Simulation summary

Within r2SCAN meta-GGA, the (110) ZnSnBi2 surface in I-42d (9.1 Å thin film) (remark: doubtful: the gap is so narrow that the bands may be crossed or inverted) is found to have a calculated min. direct gap of 0.470 eV. An aluminum-for-silicon substitution (site 4 of 4) in HfSi2C3 in P3m1 (25% Al substitution) was studied in r2SCAN meta-GGA (remark: doubtful), where its net spin magnetic moment per cell equals 0.094 μB and its maximum atom-resolved spin moment equals 0.054 μB. Within DFT-LDA, K2NaCrH6 in Fm-3m is found to have a maximum atom-resolved spin moment of 2.914 μB. Within DFT (PBEsol), N substituting for O (site 2 of 3) in HfTi3O8 in Immm (1 in 32) is found to have a substitutional energy of 5.11 eV.